Calculated properties

LuScO3 in Pnma, (100) surface, 8.4 Å film / HSE / surface energy: 1.4 J/m2
Hf₂CuGe(001) surface in P2₁/m, no. 11, 14.0 Å film / GGA-PBEsol / surface energy: 2.3 J/m2
CaScHf₂N₄(110) surface in Imma, no. 74, 4.6 Å film / PET-MAD-S 1.6 (machine-learned potential) / surface energy: 1.3 J/m2
Ir2PtNiAl4 in P4mm, (110) surface, 8.3 Å film / r²SCAN / surface energy: 1.8 J/m2
AgAsO3 in C2/m, (110) surface, 16.3 Å film / GGA-PBEsol / surface energy: 0.7 J/m2
ScTa₂Ru(010) surface in Immm, no. 71, 9.0 Å film / HSE (remark: doubtful: it includes the strain energy of another functional's geometry) / surface energy: 2.2 J/m2
SrAc₂S₂H₄(100) surface in I4/mmm, no. 139, 4.2 Å film / r2SCAN+SOC / surface energy: 0.7 J/m2
SrPd₂In(11-20) surface in R-3m, no. 166, 11.5 Å film / HSE (remark: doubtful: it includes the strain energy of another functional's geometry) / surface energy: 0.9 J/m2
scandium(III) telluride(0001) surface in R-3c, no. 167, 9.9 Å film / r²SCAN / surface energy: 0.0 J/m2
TaIrO₄(001) surface in C2/m, no. 12, 12.7 Å film / GGA-PBEsol / surface energy: 1.3 J/m2
Ni8InSn2 in Immm, (001) surface, 16.4 Å film / GGA-PBEsol / surface energy: 2.1 J/m2
Sc2RhZn in Fm-3m, (110) surface, 9.2 Å film / HSE (remark: doubtful: it includes the strain energy of another functional's geometry) / surface energy: 1.4 J/m2
V5Ru6Si in Cmmm, (010) surface, 6.3 Å film / HSE (remark: doubtful: it includes the strain energy of another functional's geometry) / surface energy: 2.7 J/m2
Mg2Ir2Al in Immm, (100) surface, 5.8 Å film / GGA-PBEsol / surface energy: 2.0 J/m2
Pb₄SnSe₄Te(010) surface in Cm, no. 8, 8.7 Å film / HSE / surface energy: 0.2 J/m2
Ir₃Co(11-20) surface in P-6m2, no. 187, 8.1 Å film / MACE-MPA-0 (machine-learned potential) / surface energy: 2.6 J/m2
Sn5SSe4 in C2/m, (100) surface, 18.1 Å film / PET-OMat-S (machine-learned potential) (remark: doubtful: the cells may differ in a second way, such as a distortion that only some of them made, so their differences needn't come from the stated change) / surface energy: 0.2 J/m2
AgAl₆(11-20) surface in R-3m, no. 166, 4.3 Å film / r²SCAN / surface energy: 1.0 J/m2
BaSrAu₄(100) surface in Immm, no. 71, 9.5 Å film / r²SCAN / surface energy: 0.8 J/m2
trititanium aluminide(10-11) surface in P6₃/mmc, no. 194, 16.8 Å film / PET-MAD-S 1.6 (machine-learned potential) / surface energy: 2.4 J/m2
Ba₃LaO₄(110) surface in Pmn2₁, no. 31, 11.5 Å film / r²SCAN / surface energy: 0.3 J/m2
Zr₂Nb₂Pd(101) surface in I4/mmm, no. 139, 6.5 Å film / MACE-MPA-0 (machine-learned potential) / surface energy: 2.0 J/m2
ZrCoSi in P21/m, (010) surface, 5.7 Å film / MACE-MPA-0 (machine-learned potential) / surface energy: 2.3 J/m2
ScPt₅Zn₄(110) surface in P4/mmm, no. 123, 6.1 Å film / PET-OMAD-S (machine-learned potential) / surface energy: 1.5 J/m2